Simulation summary

Pb adatom on Ir(100) | r2SCAN+rVV10 (remark: this method missed its lab check on barriers) | lowest hopping diffusion barrier: 0.543 eV
freestanding (100)-oriented Hf0.5Zr0.5O2 thin film 6 cation layers thick, cut from the ferroelectric orthorhombic Pca2_1 phase, spontaneous polarization along c, alternate-plane Hf/Zr ordering, 1×2 surface cell, unterminated, 1 Ba_Hf and 1 V_O in a 51 Å² cell, dopants in the central cation layers | LDA on r2SCAN+rVV10 geometries (remark: not checked against measurements) | energy of solution per Ba ion, rock-salt BaO taken up, monoclinic HfO2 given off: 1.248 eV per Ba
pristine Mo(110), C atom (bonded to 2 H, N and C, and to Mo of the surface) of intact adsorbed Hf(NEt2)4, coverage = 0.65/nm2 | r2SCAN ΔSCF on r2SCAN+rVV10 geometries (remark: its lab check passed, but had no case like this) | C 1s binding energy (referenced to the Fermi level, calibrated to one measured line): 285.53 eV
layered hexagonal (held flat) AlN with Zn on 16.7% of the cation sites and Si on 16.7% of the cation sites, clamped to the wurtzite phase's (0001) plane at +2% biaxial strain, one quasi-random Al32Zn8Si8N48 cell | HSE06 on r2SCAN+rVV10 geometries (remark: not checked against measurements) | relative energy with respect to the wurtzite film: 384.1 meV per formula unit
tetragonal BTO, Mn atom occupying a Ba lattice site | HSE06 (remark: the perfect host is probably unstable at 0 K; this method missed its lab check) | highest stable charge state: 1 e
tetragonal (P42/nmc) ZrO2 with Sc on 12.5% of the cation sites and compensating vacancies on 3.12% of the O sites, clamped to the polar phase's (111) plane at 0% biaxial strain, in its own lowest orientation, one quasi-random Zr28Sc4O62 cell | GGA-PBEsol (remark: the same calculation in r2SCAN+rVV10 missed its lab check; the polar phase is strongly distorted) | relative energy with respect to the ferroelectric Pca2_1 film: -8.8 meV per formula unit
hydroxylated HfO2(001) of the monoclinic phase, with 7.6 bridging OH groups per nm², reaction O-H* + O-Zr(NMe2)3* → (O)2Zr(NMe2)2* + HNMe2 (later ligand exchange; following O-H* + Zr(NMe2)4 → O-Zr(NMe2)3* + HNMe2; the grafted Zr is bonded to two O and one OH of the surface), simulation box cross-sectional area: 1.06 nm2 | transition-state theory on rev-vdW-DF2//r2SCAN+rVV10 (remark: r2SCAN+rVV10 missed its lab check on barriers) | log₁₀[k(100 °C)/s⁻¹] for the barrier-crossing step: 7.5 | log₁₀[k(200 °C)/s⁻¹] for the barrier-crossing step: 8.5 | log₁₀[k(300 °C)/s⁻¹] for the barrier-crossing step: 9.2 | log₁₀[k(400 °C)/s⁻¹] for the barrier-crossing step: 9.6
HfSiO4 (hafnium orthosilicate) (I4_1/amd), F atom occupying an O lattice site complexed with a N atom occupying an O lattice site, charge -1, spin 1/2, about Cs symmetry, nucleus: F with 2 Hf at 2.04 to 2.29 Å, part of the defect, 2.57 Å from the atom with the most spin | HSE06 (remark: this charge is never the stable one) | ∫(ρ↑ − ρ↓) dV over the atom's Voronoi cell: 0.000 electrons
OH-terminated α-cristobalite SiO2(101) with 4.9 OH nm⁻² as single silanols, reaction O-WCl5* + H2O → O-WCl4(OH)* + HCl (co-reactant's ligand exchange; following O-H* + WCl6 → O-WCl5* + HCl; the grafted W is bonded to one O of the surface), simulation box cross-sectional area: 1.63 nm2 | r2SCAN+rVV10 (remark: this method missed its lab check on barriers) | forward barrier from the adsorbed state: 1.21 eV | energy of the activated complex with the isolated reactants taken as zero: 0.43 eV | back-reaction barrier from the surface-bound products: 0.96 eV
In dangling bond (backed by two P and one O) with Si in place of the In near the interface of HfO2 on In-terminated InP(001), 1.0 Å inside InP from interface 2, where its bottom cation-terminated (001) surface meets HfO2 | HSE06 (remark: one site in one model) | net spin moment of the cell at charge +2: 0.00 Bohr magnetons | length of the shortest bond formed by the Si atom, with O, charge state +2: 1.628 Å | IAO partial charge on Si (charge state +2): 1.17 e
Ti3SiC2 (P63/mmc), Ge migration by the vacancy mechanism, on Si's site, paired with a vacancy of Si | RPBE on r2SCAN geometries (remark: the same calculation in r2SCAN missed its lab check; diffusion in real samples may be far faster) | activation energy for diffusion including the vacancy formation energy relative to bulk silicon: 2.64 eV
a-InGaZnO (In:Ga:Zn = 10:1:1), O atom (bonded to 3 In; to 4 In without the defect; 3.38 Å from the defect) at an O vacancy (charge +2; the missing O was bonded to 2 In and 1 Zn; nearest metals Zn at 1.7 Å, In at 2.5 Å, In at 2.6 Å, In at 3.4 Å and In at 3.5 Å) | r²SCAN (remark: not checked against measurements; a learned potential made the glass; without the cell's charged background, about 0.2 eV higher per unit of positive charge; with the core hole its sign may differ) | O 1s binding energy shift in the initial-state approximation, relative to the O mean in the pristine film: 0.41 eV | defect-induced initial-state shift in the O 1s binding energy of the same atom: 0.11 eV
La,Nb-codoped polar orthorhombic HfO2 (Pca2₁) with 6.25% La and 6.25% Nb on the cation sites, ε = 0% (biaxial), (001) film, Hf28La2Nb2O64 SQS supercell, uniform P reversal, spacer and polar layers trading places | GGA-PBEsol (remark: not checked against measurements) | ferroelectric switching barrier: 50.2 meV per formula unit | energy of the switched state relative to the initial state, with the dopant sites unchanged: -3.0 meV per formula unit | spontaneous polarization Ps (half the switched charge along c): 52.2 μC/cm2
NiSi (nickel monosilicide) (Pnma), added Cr atom, Ni-site kick-out, with the displaced Ni kept in the cell | RPBE on r2SCAN geometries | magnetic moment on the Cr atom: 1.28 Bohr magnetons
Zn_Si defect in the topmost plane of the Si-terminated (021) surface of ZrSi2, axes labelled so that c < a < b | BEEF-vdW on rescaled rev-vdW-DF2 geometries (remark: the same calculation in rev-vdW-DF2 missed its lab check on pure metals; metastable, as the impurity lies lower away from the site) | substitutional formation energy E_form (Zn supplied by solid zinc, Si removed to solid silicon): 0.38 eV | ΔE_seg (this site minus the equivalent site at 5.6 Å depth): -0.37 eV
gas-phase dissociation MnCp(CO)(PH3)⁺ → MnCp(CO)⁺ + PH3 | ωB97M-V//ωB97X-D3(BJ) (remark: not checked against measurements; a ground state's spin is unsure) | dissociation energy (T = 0 K): 0.90 eV
Al2O3 on (0001) Al0.25Ga0.75N, Al atom (bonded to 5 O at 1.77 to 2.25 Å; 3.3 Å from the defect's centre; 1.9 Å into the amorphous Al2O3 from the interface at the Ga face (0001) of Al0.25Ga0.75N) at interstitial H (charge +1; 0.7 Å into the amorphous Al2O3 from the interface at the Ga face (0001) of Al0.25Ga0.75N) in a stack | r2SCAN ΔSCF on HSE06 geometries (remark: atoms' shifts narrowly missed their lab check; one small model of the interface; the glass has partly ordered; a bond of the stack has broken; the frozen core made Al's shifts 12% off in test molecules) | defect-induced shift in the Al 2p binding energy of the same atom: 0.28 eV
the reaction AlH(CH3)F* → Al(CH3)F* + H* on Al/Ru-terminated RuAl(110) | r2SCAN+rVV10//rev-vdW-DF2 (remark: this method puts whole depositions too far uphill; the slab's lower magnetic state isn't used) | ΔE of reaction with adsorbates at infinite separation: -0.02 eV
MgO (Fm-3m), B on Mg's site next to Ga on Mg's site, charge 0, atom: O with 1 B at 1.38 Å and 3 Mg at 2.02 to 2.25 Å, 1.4 Å from the defect | HSE06 ΔSCF on r2SCAN geometries (remark: such values missed their lab check) | change in oxygen 1s binding energy from its perfect-crystal value: 1.02 eV
subsurface interstitial O under the W(100) surface, 1.2 O atoms/nm², most stable site up to 2.15 Å deep | r2SCAN+rVV10 on rescaled rev-vdW-DF2 geometries (remark: the same calculation in rev-vdW-DF2 missed its lab check on pure metals) | absorption energy (μ_O = E(H2O) − E(H2), gas-phase references, exothermic negative): 2.48 eV | relative energy vs. surface O: 4.34 eV
Ti_ad on free-standing ML 2H-WSe2 at 4% tensile biaxial strain | rev-vdW-DF2 | ground-state charge for electron chemical potential at midgap: 1 e
S-decorated O vacancy near the interface of amorphous Al2O3 on amorphous InGa3Zn2O8, depth in a-InGa3Zn2O8 = 0.3 Å, relative to interface 1 | HSE06 (remark: one site in one model; includes a wider rearrangement of the stack; a lower structure may be missing; its depth differs with its charge; not checked against measurements) | sulfur binding energy (positive when bound, relative to the free atom) for a charge-conserving reaction at q = +2: 1.18 eV
amorphous In2O3, In atom (neighbours O at 2.05, 2.07 and 2.10 Å; H at 1.75 Å; nearest metal In at 3.40 Å; 1.75 Å from the defect) at interstitial H (charge -1; as H on metal; nearest metals In at 1.7 Å, In at 2.2 Å, In at 2.6 Å, In at 2.8 Å and In at 2.9 Å) | r²SCAN (remark: not checked against measurements; a learned potential made the glass; usually not the lowest form at this charge; without the cell's charged background, about 0.2 eV higher per unit of positive charge; with the core hole its sign may differ) | In 1s binding energy shift in the initial-state approximation, relative to the In mean in the pristine film: 0.28 eV | defect-induced initial-state shift in the In 1s binding energy of the same atom: -0.06 eV
clean surface of Al2O3 in the amorphous phase, W atom (in F5W; bonded to 5 F, and to 2 O of the surface) of reacted WF6 (split into F5W (on Al and O) and F (on Al)), coverage = 0.90/nm2 | r2SCAN+rVV10 (remark: one small patch, and a learned potential made the glass; other products may be lower) | shortest W–F bond length: 1.84 Å | longest W–F bond length: 2.12 Å | closest W–O contact distance to the surface: 1.89 Å | length of the longest bond from tungsten to surface oxygen: 2.02 Å | height along the surface normal, measured from the adsorbate-free slab's topmost heavy atom: 1.5 Å
interstitial O in amorphous Ga2O3, charge -2, as an oxide ion, with O bonded to Ga at 1.88 Å, Ga at 1.89 Å, Ga at 2.01 Å | r²SCAN (remark: a learned potential made the glass) | harmonic wavenumber of the highest localised defect vibration (host immobilised): 593 1/cm | net atomic charge of that O from Bader analysis: -1.34 e
GaSb (F-43m) at a substitutional Ge doping level of 2.7×10²⁰ cm⁻³ (Sb-site dopant fraction x = 1.56%), periodic dopant array, charge state q = 0, cell fixed to the undoped r2SCAN+rVV10 lattice, no SOC | TASK on r2SCAN geometries (remark: not checked against measurements) | rigid-band EV − EF of the undoped host at the same hole density: 0.175 eV | rigid-band density of states at the Fermi level of the undoped host at the same hole concentration: 2.5e+21 per eV per cm³
reaction Al(CH3CH(CH2)CH3)3* + CuI* → Al(CH3CH(CH2)CH3)3I* + Cu* on Al/Cu-terminated η2-CuAl(001) (axes b < c < a) | harmonic transition-state theory on r2SCAN+rVV10//rev-vdW-DF2 (remark: the same calculation in rev-vdW-DF2 missed its lab check on barriers; a pose with a barely broken bond is lower; only an estimate, as no saddle converged) | log10 of the forward rate coefficient in s⁻¹ per surface site at 200 °C, for unit coverages of the reactants: 3.9 | log10 of the forward rate coefficient in s⁻¹ per surface site at 300 °C, for unit coverages of the reactants: 5.6 | log10 of the forward rate coefficient in s⁻¹ per surface site at 400 °C, for unit coverages of the reactants: 6.6
the reaction Al(CH3)2Cl* → Al(CH3)2* + Cl* on Al/Ir-terminated IrAl(110) precovered with 15.6 Ir per nm², 1.02 nm² cell | harmonic transition-state theory on optB88-vdW//rev-vdW-DF2 (remark: the same calculation in rev-vdW-DF2 missed its lab check on clean surfaces' barriers; a bond is so stretched that an adsorbate may be little more than its pieces; an adsorbed state may be short-lived; it may split as it lands; the barrier may be far too high, as the path may not begin at the reactant's lowest pose; may be too fast, as any rise to the separated fragments isn't counted) | log10 kf(200 °C) in s⁻¹: 9.1 | log10 kf(300 °C) in s⁻¹: 9.8 | log10 kf(400 °C) in s⁻¹: 10.3
reactant complex (RC) of the protolysis TaCl5(g) + CH3SH(g) → Ta(CH3S)Cl4(g) + HCl(g), multiplicity = 1 | ωB97X-D3(BJ) | S − ΣS(free reactants) at 298 K, 1 bar: -155.3 J/(mol K) | net Hirshfeld charge on the first reactant moiety: -0.26 e
the reaction Sc(MeCp)3(g) + 3 Al(CH3CH(CH2)CH3)3(g) → Al3Sc(s) + 3 cyclo[C(CH2)CHCHCHCH](g) + 9 CH3C(CH2)CH3(g) + 6 H2(g) | CCSD(T) with measured sublimation enthalpies and rev-vdW-DF2's formation energy of the solid | enthalpy of reaction at 298 K: 11.04 eV
amorphous Si2N2O terminated with 1.7 NH2, 3.4 OH and 3.4 NH groups per nm², etch step (*O)Si(OH)3 + H2O(g) + H2O(g) → *OH + H2O(g) + Si(OH)4(g) (H2O breaking the last Si-O back bond, with a second H2O as the proton's relay; once the site has reacted with 2 H2O), Si site, reactant r(Si-O) = 1.62, 1.63, 1.63, 1.68 Å, rupture of the 1.68 Å bond, A_cell = 1.18 nm² | r2SCAN+rVV10 (remark: this method missed its lab check on barriers; a higher saddle may lie on the way; its edge-sharing tetrahedra may be unusually reactive; one patch of a glass that a learned potential made; one site of one small amorphous model; the saddle covers only a later part of the step; the surface is metastable, as it has a lower form) | forward barrier from the adsorbed state: 1.41 eV | transition-state energy minus the sum of the isolated reactant energies: -0.10 eV
wurtzite ZnO containing 25 at.% beryllium relative to total cations, (0001) film, +3% biaxial strain, one Zn36Be12O48 SQS, lowest-barrier unconstrained switching path found, 48 f.u. | LDA (remark: not checked against measurements) | ferroelectric switching barrier: 48.3 meV per formula unit